- HgZn2SSe2 in I-4m2, tetragonal, (100)-oriented surface, t_film = 8.0 Å: DFT-HSE06 electron affinity 4.00 eV
- Ti3Cu2O in P4132, cubic, (001)-oriented surface, t_film = 6.6 Å: DFT-r2SCAN mean nearest-neighbour distance 2.129 Å, film thickness measured between the outermost atomic centers 5.782 Å, shortest interatomic distance 1.896 Å
- GaAl4PSb4 in Imm2: DFT-PBEsol lowest Γ-point phonon frequency excluding acoustic modes (imaginary reported as negative) 53.15 cm^-1
- CdBe3Te4 in I-42m, tetragonal: DFT-r2SCAN arithmetic mean of the Voigt and Reuss shear moduli 30.92 GPa, E_VRH 77.93 GPa, C11 84.99 GPa, C12 39.50 GPa, C13 39.29 GPa, C33 81.13 GPa
- TaSn3S4Se4 in Pm, monoclinic: DFT (LDA) (remark: doubtful: it includes the strain energy of another functional's geometry) ΔHf -0.54 eV atom⁻¹
- PtRh2S4 in I41/amd, tetragonal, S-site As, substitution level 1/16: DFT-r2SCAN electronic density of states near the Fermi level (within about 0.4 eV) 0.498 states/eV per atom
- BaCaRh6Ge4 in P6/mmm: PET-OMAD-S (machine-learned potential) (remark: doubtful: the cell and its end members may not have kept one structure) formation energy referenced to the P6/mmm phases of BaRh3Ge2 and CaRh3Ge2 8.310 meV atom⁻¹
- TiW in Cmme, (110) surface, 6.4 Å film: DFT-r2SCAN γ_surf 2.93 J/m2
- Y3As2PO12 in C222, orthorhombic: MACE-MPA-0 (machine-learned potential) ΔHf -2.55 eV atom⁻¹
- Co2Ni3 in I4/mmm, tetragonal, (001)-oriented surface, t_film = 17.5 Å: DFT-r2SCAN mean nearest-neighbour distance 2.428 Å, film thickness measured between the outermost atomic centers 15.87 Å, shortest interatomic distance 2.412 Å
- In8Te4Se3S in Pm: r²SCANh computed largest Eg near the Fermi energy 1.095 eV, computed energy separation between the highest filled and lowest empty states 1.095 eV
- PbSnS2 in Pmmn, orthorhombic: DFT-r2SCAN (remark: doubtful: it includes the strain energy of another functional's geometry) ΔHf -0.53 eV atom⁻¹
- sphalerite-type CdTe: DD-RSH-CAM computed largest Eg near the Fermi energy 1.888 eV, computed energy separation between the highest filled and lowest empty states 1.888 eV [measured: band gap = 1.5 eV (zinc blende)]
- TiTaNbRh in P4mm, tetragonal, (110)-oriented surface, t_film = 4.5 Å: DFT-r2SCAN electronic density of states near the Fermi level (within about 0.2 eV) 1.020 states/eV per atom
- CsRbPdSe2 in Imm2, orthorhombic, (100)-oriented surface, t_film = 11.5 Å: rev-vdW-DF2 (remark: doubtful: it includes the strain energy of another functional's geometry) γ_surf 0.70 J/m2
- CoPdAu2In in P3m1, trigonal, neutral In antisite on the Au site (11-fold site), 30-site supercell: DFT-r2SCAN average nearest-neighbor outward relaxation at the defect site 0.019 Å, greatest distance moved by any host atom 0.106 Å
- Sc2Mn3Ge in P63/mmc, hexagonal, (10-10)-oriented surface, t_film = 8.5 Å: MACE-MPA-0 (machine-learned potential) γ_surf 1.53 J/m2
- La5P4S in I4/mmm, (001) surface, 14.9 Å film: DFT-r2SCAN electronic density of states near the Fermi level (within about 0.2 eV) 0.218 states/eV per atom
- YMn2B2 in I4/mmm, C substituting for B, 1 in 10: DFT-r2SCAN cell length a 3.573 Å, c lattice constant 9.962 Å, ⟨dNN⟩ (dopant site, 4-fold coordination) 1.980 Å, change in average atomic volume -0.997 %
- ZnIn7 in Fm-3m, cubic: MS1 (remark: doubtful) electronic density of states near the Fermi level (within about 0.4 eV) 0.517 states/eV per atom
- Ca3Pd2Au7 in C2/m, monoclinic, (100)-oriented surface, t_film = 13.5 Å: DFT-PBEsol γ_surf 1.06 J/m2
- Ti3Ni4Si4 in Immm, orthorhombic: DFT-r2SCAN ΔHf -0.80 eV atom⁻¹
- MgCd4Se5 in Cm, monoclinic: DFT-HSE06 cell length a 14.31 Å, lattice constant b 4.321 Å, c lattice constant 10.57 Å, crystal density 5.073 g/cc, mean nearest-neighbour distance 2.627 Å, cell angle beta (conventional cell) 119.6 degrees
- La3Ag2 in Fmmm, orthorhombic: DFT-PBEsol cell volume per atom 27.5 A^3/atom